DFT results

Formula & Symmetry & System & Functional & Remark & Result \\
\hline
Pd3In2Ge & P6/mmm & - & HSE06 & - & softest optical mode frequency at q = 0 (negative if unstable) -106.5 cm⁻¹ \\
Rb₂Cu₂SSe & Amm2 & - & r2SCAN & - & softest optical mode frequency at q = 0 (negative if unstable) 31.56 cm⁻¹; mean electronic dielectric constant ε∞ 4.034; zero-frequency electronic refractive index (directional average) 2.008 \\
wurtzite beryllium monosulfide & P6₃mc & biaxially strained by +1% in the (0001) plane & PBEsol & - & softest optical mode frequency at q = 0 (negative if unstable) 162.3 cm⁻¹; direction-averaged lattice contribution to the thermal conductivity at 300 K 125.1 W/(m K); κ_lat ⊥ c at 300 K 126.5 W/(m K); lattice thermal conductivity in the c direction at 300 K 122.2 W/(m K); direction-averaged lattice contribution to the thermal conductivity at 300 K with every element isotopically pure 133.7 W/(m K) \\
K₂BaSnI₆ & R3 & -1.6% [112̄0] uniaxial strain & HSE06 & - & softest optical mode frequency at q = 0 (negative if unstable) 28.78 cm⁻¹ \\
MoPtAl₂ & P4/mmm & same cell size and shape as MoCuAl₂ & HSE06 & doubtful: differences from other cells or methods may come from unequal k-meshes, smearings or other settings & softest optical mode frequency at q = 0 (negative if unstable) 114.0 cm⁻¹ \\
NbSnS₂Se₂ & P3̄m1 & biaxially strained by -2.4% in the (0001) plane & HSE06+D3(BJ) & - & softest optical mode frequency at q = 0 (negative if unstable) 37.18 cm⁻¹ \\
Ag2ZnPbTe4 & I-42m & at 2 GPa & PBEsol & - & softest optical mode frequency at q = 0 (negative if unstable) 25.41 cm⁻¹ \\
PbTi2SnO6 & R3m & - & MACE-MPA-0+D3(BJ) (machine-learned potential) & doubtful: the cells may differ in a second way, such as a distortion that only some of them made, so their differences needn't come from the stated change & softest optical mode frequency at q = 0 (negative if unstable) 52.54 cm⁻¹ \\
1T-NbTe2 & P-3m1 & - & vdW-DF-C09 & - & softest optical mode frequency at q = 0 (negative if unstable) 113.6 cm⁻¹ \\
InGa₂Al₂P₅ & I4̄m2 & - & PET-MAD-S 1.6 (machine-learned potential) & - & softest optical mode frequency at q = 0 (negative if unstable) 67.25 cm⁻¹ \\
Mg₃PBr₃ & Pm & - & r2SCAN & - & softest optical mode frequency at q = 0 (negative if unstable) 40.24 cm⁻¹; mean electronic dielectric constant ε∞ 3.473; zero-frequency electronic refractive index (directional average) 1.864 \\
Ta8Hg & I4/mmm & - & PBEsol & - & softest optical mode frequency at q = 0 (negative if unstable) 74.61 cm⁻¹ \\